Computed values

Formula	Case	Method	Remark	E_form (q = +1, most stable site) [eV]	ΔEf(q = -1) at the lowest-energy site, with q = -1 limited to the hydride [eV]
interstitial H in a-InGaZnO4 cooled at a rate of 270 K ps⁻¹	model 8 (168 atoms/cell), Fermi level at EC, reservoir ½H2	DD-PBE0	a learned potential made the glass; not checked against measurements	-0.52	0.32